DFT results

## PbZnSSe (space group P63mc)
rVV10 results
volume: 26 Å³/atom